Simulation summary

With optB88-vdW//r2SCAN+rVV10, we obtain for the reaction [C4H9S]* + Al(iBu)3 → iBu* + [C4H9S]Al(iBu)2 (Al(iBu)3 = triisobutylaluminium) at a full inhibitor layer of butanethiol (bound by BuSH → C4H9S* + ½ H2; 5.9 per nm²) on clean (110) facet of Mo (1.54 nm² periodic slab model) (remark: not checked against measurements; an inhibitor lifts off the surface, over an unknown barrier; from a constrained structure, not a true saddle) a ΔE‡ relative to the separated reactants of 5.26 eV and an energy barrier with respect to the adsorbed state of 6.21 eV.
Calculations on the reaction O-H* + Ru(tmm)(CO)3 → O-Ru(CO)3(tmm·H)* (Ru(tmm)(CO)3 = tricarbonyl(trimethylenemethane)ruthenium) at a full inhibitor layer of bis(dimethylamino)dimethylsilane (bound by SiMe2(NMe2)2 + H* → SiC4H12N* + C2H7N; 1.9 per nm²), less one molecule per cell, on amorphous-like RuO2 layer on Ru(0001) with 3.8 surface OH per nm² (modelling Ru's native oxide) (1.57 nm² periodic slab model) with optB88-vdW//r2SCAN+rVV10 (remark: not checked against measurements; from a constrained structure, not a true saddle; its electronic state is in doubt; one patch of a glass that a learned potential made; the true top may be higher) yield a ΔE‡ relative to the separated reactants of -0.12 eV and a shift of the transition-state energy by the inhibitor, inhibited less uninhibited surface, each at its best site of 0.07 eV.
Calculations on the reaction Hf(NMe2)4 → C8H23HfN4* + H* (by C-H scission; Hf(NMe2)4 = tetrakis(dimethylamido)hafnium) at a full inhibitor layer of (dimethylamino)trimethylsilane (bound by SiMe3(NMe2) → SiC5H14N* + ½ H2; 2.2 per nm²) on clean (10-10) facet of Ru (0.92 nm² periodic slab model) with r2SCAN+rVV10 (remark: not checked against measurements; r2SCAN+rVV10's magnetism here may be an artefact) yield a ΔE, separated reactants → adsorbed products of -0.69 eV.
With optB88-vdW//r2SCAN+rVV10, we obtain for trimethylindium adsorbed on a full inhibitor layer of butanethiol (bound by BuSH → C4H9S* + ½ H2; 5.6 per nm²), less one molecule per cell, on bare TiN(100) surface (1.78 nm² periodic slab model) (remark: not checked against measurements; its electronic state is in doubt; the reference layer relaxed to a lower form) a molecular adsorption energy (negative if bound) of -0.57 eV.
With optB88-vdW//r2SCAN+rVV10, we obtain for the reaction N-H* + HfCl4 → N-HfCl3* + HCl at a full inhibitor layer of (3-aminopropyl)triethoxysilane (bound by APTES → SiC9H22NO3* + H*; 1.7 per nm²), less one molecule per cell, on a-Si3N4 with 4.3 NH2/nm² and 4.3 NH/nm² (1.16 nm² periodic slab model) (remark: not checked against measurements; its edge-sharing tetrahedra may be unusually reactive; one patch of a glass that a learned potential made; the slab has a lower form) a ΔE, separated reactants → adsorbed products of -1.75 eV.
Calculations on the reaction O-H* + RuCp2 → O-Ru(C5H5)* + CpH (RuCp2 = bis(cyclopentadienyl)ruthenium) on α-cristobalite SiO2(101) surface with a single-silanol density of 4.9 nm⁻² (1.63 nm² periodic slab model) with ωB97M-V//r2SCAN+rVV10 (remark: r2SCAN+rVV10 missed its lab check on barriers) yield an energy barrier with respect to the adsorbed state of 2.10 eV and a ΔE‡ relative to the separated reactants of 1.23 eV.
With transition-state theory on r2SCAN+rVV10, we obtain for the reaction Hf(NMe2)4 → C8H23HfN4* + H* (by C-H scission; Hf(NMe2)4 = tetrakis(dimethylamido)hafnium) at a full inhibitor layer of diethyl disulfide (bound by Et2S2 → 2 C2H5S*; 2.7 per nm²) on clean (110) facet of W (1.48 nm² slab cell, gas phase at 10 Pa) (remark: not checked against measurements; the inhibitors move aside, over an unknown barrier; with estimated vibrations) a log10 of the prefactor of the reaction from the adsorbed state in s⁻¹ at 250 °C of 8.5.
Calculations on the reaction N-H* + Ru(tmm)(CO)3 → N-Ru(CO)3(tmm·H)* (Ru(tmm)(CO)3 = tricarbonyl(trimethylenemethane)ruthenium) on aminated monoclinic HfO2(001), with 3.8 bridging NH2 and 3.8 bridging OH per nm² (1.06 nm² cell) with ωB97M-V//r2SCAN+rVV10 (remark: r2SCAN+rVV10 missed its lab check on barriers; the slab has a lower form) yield a ΔE‡ relative to the separated reactants of 1.08 eV.
Calculations on the reaction [C5H7O2]* + Ru(PhEt)(Et-chd) → [C5H7O2]Ru(PhEt)* + Et-chd (Ru(PhEt)(Et-chd) = (1-ethyl-1,4-cyclohexadiene)(ethylbenzene)ruthenium) at a full inhibitor layer of acetylacetone (enol) (bound by Hacac → C5H7O2* + ½ H2; 2.7 per nm²) on clean (111) facet of Cu (1.48 nm² periodic slab model) with rev-vdW-DF2//r2SCAN+rVV10 (remark: not checked against measurements; from a constrained structure, not a true saddle; the true top may be higher) yield a ΔE‡ relative to the separated reactants of 1.22 eV and an energy barrier with respect to the adsorbed state of 1.87 eV.
With r2SCAN+rVV10, we obtain for trimethylindium adsorbed on a full inhibitor layer of aniline (bound by aniline + OH* → C6H6N* + H2O; 4.5 per nm²), less one molecule per cell, on amorphous Al2O3 with 7.2 OH/nm² (1.11 nm² periodic slab model) (remark: not checked against measurements; one patch of a glass that a learned potential made; the slab has a lower form) a molecular adsorption energy (negative if bound) of -1.21 eV.
With HSE06-D3(BJ)//r2SCAN+rVV10, we obtain for the reaction [C4H12NSi]* + Ru(tmm)(CO)3 → [C4H12NSi]Ru(tmm)(CO)2* + CO (Ru(tmm)(CO)3 = tricarbonyl(trimethylenemethane)ruthenium) at a full inhibitor layer of bis(dimethylamino)dimethylsilane (bound by SiMe2(NMe2)2 + H* → SiC4H12N* + C2H7N; 2.0 per nm²) on amorphous MoO3 surface bearing 4.1 OH groups per square nanometer, a model of the native oxide on Mo metal (1.46 nm² periodic slab model) (remark: not checked against measurements; an unconfirmed saddle; one patch of a glass that a learned potential made) a ΔE‡ relative to the separated reactants of 1.28 eV and an energy barrier with respect to the adsorbed state of 1.82 eV.
Calculations on (1-ethyl-1,4-cyclohexadiene)(ethylbenzene)ruthenium adsorbed on wz-CoO(0001) with 5.7 bridging OH nm⁻², as a model of the native oxide on cobalt (1.40 nm² periodic slab model) with r2SCAN+rVV10 (remark: not checked against measurements; crowded by its periodic images) yield a molecular adsorption energy (negative if bound) of -1.07 eV.